Simulation summary

DD-r2SCAN gives Au_i in 4H-SiC (total spin moment of 0 μB in the +1 charge state and 1 μB in the 0 charge state, with a metastable structure in the +1 charge state) (remark: one charge is never the lowest (negative U)) a mass-weighted lattice relaxation ΔQ between the +1 and 0 charge states of 3.57 amu^½ Å and a maximum atomic displacement between charge states +1 and 0 of 0.27 angstrom.
ωB97X-D3(BJ) gives the product complex of the gas-phase reaction HfCp2Cl2 + cyclo[NHSiH2NHSiH2] → Hf(cyclo[NSiH2NHSiH2])Cp2Cl + HCl (singlet; second reactant: a molecular model of a silazane ring of two Si; surface modeled: silicon nitride) a r(Hf–Cl) of the scissile bond of 3.99 angstrom, a Mayer bond order of the Hf–Cl bond broken in the reaction of 0.12, a r(H–N) of the scissile bond of 1.71 angstrom, a Mayer bond order of the H–N bond broken in the reaction of 0.09, a distance between the Hf and N atoms that become bonded in the reaction of 2.10 angstrom and a MBO(Hf–N) for the bond formed during the reaction of 0.84.
transition-state theory on r2SCAN+rVV10 gives the reaction MoOF4 → MoOF4* (in which the surface's Si-H bond parts) on H-terminated Si(100)-(2×1), one H per surface dimer atom (1.18 nm² surface unit cell, gas-phase pressure of 10 Pa) (remark: this method missed its lab check on sticking probabilities; a higher saddle may lie on the way; a spin crossing wasn't calculated; an electron probably moves on adsorption; its electronic state is in doubt; the path was followed in a higher electronic state; with estimated vibrations) a log₁₀ of the Arrhenius prefactor for the surface reaction starting from the adsorbed state, in s⁻¹, at 250 °C of 12.9 and a log10 of the rate constant from the adsorbed state in s⁻¹ at 250 °C of 0.5.
HSE06+D3(BJ)//r2SCAN+rVV10 gives a 2-atom tungsten nucleus on the clean α-MoO3(010) surface (without surface reaction) (remark: the same calculation in r2SCAN+rVV10 missed its lab check; a much lower form may have been missed; the program warned about an electronic state) an energy of the heaped or upright form less the flat-lying form of 4.18 eV.
harmonic transition-state theory on rev-vdW-DF2 predicts that the reaction Ru(EtCp)(dmpd)* + O* → Ru(EtCp)* + CH3C(CH2)CHC(CH3)CH2O* on Ru(0001) (dmpd: 2,4-dimethylpentadienyl) (remark: this method missed its lab check on barriers; an adsorbed state has a lower form, perhaps behind a barrier; the path may rise further; a lower path, on which other bonds change too, may exist; only an estimate, as no saddle converged) has a log₁₀(k1/s⁻¹), forward step, per site with θ = 1 for each adsorbed reactant, T = 200 °C of -0.6, a log₁₀(k1/s⁻¹), forward step, per site with θ = 1 for each adsorbed reactant, T = 300 °C of 1.6 and a log₁₀(k1/s⁻¹), forward step, per site with θ = 1 for each adsorbed reactant, T = 400 °C of 3.2.
TASK predicts that V_O–S complex near the a-HfO2/a-In2O3 interface (d_int = 0.6 Å (in a-In2O3, from interface #1)) (remark: one site in one model; one charge is only metastable; the glass itself may hold the carrier; includes a wider rearrangement of the stack; the same calculation in HSE06 missed its lab check) has an Et − Ev (+3/+2), a-In2O3 of -0.02 eV.
optB88-vdW//r2SCAN+rVV10 gives the reaction Mo(PhEt)2 → C16H19Mo* + H* (by C-H scission; Mo(PhEt)2 = bis(ethylbenzene)molybdenum) at a full inhibitor layer of butanethiol (bound by BuSH → C4H9* + S* + ½ H2; 2.7 per nm²) on bare W(110) (1.48 nm² cell) (remark: not checked against measurements; a structure isn't fully relaxed; the inhibitors move aside, over an unknown barrier) a reaction energy to the adsorbed products, relative to the separated reactants of -0.62 eV.
HSE06 + Boltzmann transport with a constant mean free path predicts that cubic Li-Ca compound Li2Ca (space group No. 227) (r2SCAN-relaxed structure) (remark: not checked against measurements) has a three-axis-averaged transverse orbital Δρ/ρ(0) at Bℓ = 100 T nm (ℓ the mean free path) of 4.2 %, a three-axis-averaged transverse orbital Δρ/ρ(0) at Bℓ = 1000 T nm (ℓ the mean free path) of 70 %, an ordinary (orbital) longitudinal magnetoresistance averaged over three axes at a field–mean-free-path product of 100 T nm of 2.5 % and an ordinary (orbital) longitudinal magnetoresistance averaged over three axes at a field–mean-free-path product of 1000 T nm of 36 %.
a collision-limit estimate on r2SCAN-D4//PBE0-D3(BJ) gives the gas-phase reaction [InMeCl2]2 → 2 InMeCl2 (remark: not checked against measurements) a log10 k∞ (s⁻¹), upper bound, 200 °C of 3.6, a log10 k∞ (s⁻¹), upper bound, 300 °C of 6.2 and a log10 k∞ (s⁻¹), upper bound, 400 °C of 8.0.
rev-vdW-DF2 predicts that an adlayer of CN on Ru/Si-terminated CsCl-type RuSi(110) (0.97 nm² cell) (remark: not checked against measurements; the surface itself rearranges) has a ΔEf per adsorbate at θ = 8.2 nm⁻² (ref. CH4(g), NH3(g), H2(g)) of 2.81 eV.
r2SCAN+rVV10 predicts that one Ar atom in glassy AlN (at the saddle point of the hop through one cell's limiting aperture, centered 1.41 Å from the closest atom of the undeformed glass, nearest contact Ar–Al 2.11 Å) (remark: a learned potential made the glass; bonds of the glass change; one of the path's saddles is unconfirmed, so the barrier may be too low; a lower path may be missing) has a guest harm. vib. freq. (highest, glass fixed) of 380 cm⁻¹ and a 2nd highest harmonic frequency of the guest (host atoms fixed) of 250 cm⁻¹.
r2SCAN meta-GGA predicts that a Ga atom (bonded to 4 O; 3.97 Å from the defect) at an O vacancy (charge 0; the missing O was bonded to 2 In, 1 Ga and 1 Zn; nearest metals Ga at 1.6 Å, In at 1.7 Å, Zn at 2.1 Å, In at 2.5 Å and In at 3.5 Å) in amorphous InGaZnO_x (In/Ga/Zn molar ratio 2/3/1) (remark: not checked against measurements; a learned potential made the glass; with the core hole its sign may differ) has an initial-state Ga 1s core-level binding energy shift relative to the Ga average in the defect-free film of 0.21 eV and an initial-state ΔBE(Ga 1s) vs. the same atom without the defect of 0.09 eV.
r2SCAN+rVV10 predicts that o-HfO2 (Pca2₁, polar) with 1.56% of O sites vacant and uncompensated (σ = 0, Hf32O63 cell, uniform +P → tetragonal → −P switching) has a mean anion shift relative to the cation sublattice of 0.588 angstrom and an effective charge of an anion over its travel of -1.95 e.
r2SCAN meta-GGA predicts that an Ru atom dissolved interstitially in amorphous Pd80Si20 (largest-void insertion with ionic relaxation, mean of the per-site values) (remark: this method missed its lab check; a learned potential made the glass; other atoms move most in some hops; the electronic state varies in some hops; single hops understate the barrier to diffusion) has a min Em (single hop) of 1.00 eV.
r2SCAN meta-GGA gives a Ga atom (bonded to 4 O; 2.70 Å from the defect) at interstitial H (charge +1; as a hydroxyl; nearest metals Ga at 2.4 Å, Zn at 2.5 Å, Ga at 2.7 Å, Ga at 3.4 Å and Zn at 3.5 Å) in low-density a-InGaZnO4 (ρ = 5.24 g/cm³) (remark: not checked against measurements; a learned potential made the glass; without the cell's charged background, about 0.2 eV higher per unit of positive charge; with the core hole its sign may differ) an initial-state Ga 1s core-level binding energy shift relative to the Ga average in the defect-free film of 0.35 eV and an initial-state ΔBE(Ga 1s) vs. the same atom without the defect of 0.17 eV.
DFT (PBEsol) gives Si-site Cl at the commensurate B20 CoSi(001)/TiN(111) heterointerface, N-terminated on the TiN side (areal solute density 1/1.15 nm⁻², commensurate 6:15 surface cells, θ = 0°, ε(TiN) = 1.5%, -2.4%) (remark: not checked against measurements; an idealized interface, with no sites tried inside the TiN; the interface was relaxed in a higher electronic state) an energy of the solute at its most stable segregation site minus that on a substitutional site in bulk CoSi of -1.35 eV.